crystal, symmetry, case, theory, remark, result, expt.
Hf2CSe, R3m, -, DFT-PBEsol, -, ab-plane ρ × λ 44.08 10⁻¹⁶ Ω m²; ρ_0 × λ (∥ c) 59.08 10⁻¹⁶ Ω m²; ν (Hill average) 0.208; longitudinal acoustic velocity (polycrystalline average) 5.337 km s⁻¹; aggregate shear-wave velocity V_S 3.242 km s⁻¹; Debye characteristic temperature from elastic data 428.5 K, -
tetragonal InNb5, "P4/mmm, no. 123", -, PET-MAD-S 1.6 (machine-learned potential), -, volume per atom 18.8 Å3/atom, -
trigonal Ca2SrSe3, "P-3m1, no. 164", -, DFT (LDA), -, harmonic average of the effective mass of holes over crystal directions 0.364 m₀, -
rhombohedral ordered Ga0.25Al0.75N, "R3m, no. 160", in the InAl3N4 lattice, DFT-PBEsol, -, static dielectric constant κ 10.1, -
tetragonal Ni2B, "I4/mcm, no. 140", pressurized to 8 GPa, DFT (r2SCAN), -, unit-cell edge length a 4.888 angstrom; lattice constant c 4.167 angstrom; theoretical density 8.553 g/cc; mean nearest-neighbour distance 2.092 angstrom, "Ni2B (CuAl2 type (C16), I4/mcm) at ambient pressure: a = 4.99, c = 4.245 Å (X-ray diffraction); Ni2B (I4/mcm) at ambient pressure: density 7.9 g/cm³ (298 K)"
orthorhombic CuRu5W2, "Amm2, no. 38", -, DFT-PBEsol, -, room-temperature resistivity 28.9 μΩ cm, -
rhombohedral MoZn3O6, "R3, no. 146", "(0001) biaxial strain, ε = -1%", hybrid DFT (HSE06), -, calculated energy band gap 3.20 eV, -
hexagonal Ti2TaN3, "P63mc, no. 186", in the TaW2N3 lattice, PBEsol+DMFT, -, calculated energy band gap 0.00 eV, -
trigonal GaIn2Sc3N6, "P-3m1, no. 164", -, PET-OMAD-S (machine-learned potential), -, bulk elastic modulus 194 GPa, -
trigonal VInCaF6, "P312, no. 149", under uniaxial strain of -1.5% in the [0001] direction, r2SCAN+rVV10, -, magnetization M 0.22 Bohr magnetons per atom, -
trigonal Al2In4PSb5, "P3m1, no. 156", "(0001) biaxial strain, ε = -3%", DFT (r2SCAN), without LO-TO splitting, ω_max(Γ) 343 1/cm, -
trigonal Al3TlP4, "P3m1, no. 156", -, B1WC, -, volume per atom 21.6 Å3/atom, -
rhombohedral MnCoO3, "R3, no. 146", -, DFT (r2SCAN), -, largest local magnetic moment (spin contribution) 2.704 Bohr magnetons, -
CaAu2SiSTe3, Cm, -, DFT (r2SCAN), -, volume per atom 28.6 Å3/atom, -
tetragonal ZnCd2CaTe4, "I-4, no. 82", -, DFT-PBEsol, -, single-crystal elastic constant C13 34.48 GPa; single-crystal elastic constant C33 50.02 GPa; single-crystal elastic constant C44 10.36 GPa; ν (Hill average) 0.392; longitudinal acoustic velocity (polycrystalline average) 3.157 km s⁻¹; aggregate shear-wave velocity V_S 1.331 km s⁻¹, -
monoclinic ZrSrO3, "C2/m, no. 12", -, DFT-PBEsol, -, lowest zone-center optical phonon frequency (negative if imaginary) 92.24 1/cm; average κ_L at 300 K 6.363 W/(m K); average lattice thermal conductivity of the isotopically pure crystal at 300 K 6.386 W/(m K), "ZrSrO3 (Pnma): thermal conductivity 0.0226 W/(cm K) (ceramic, 298.2 K, 88% dense)"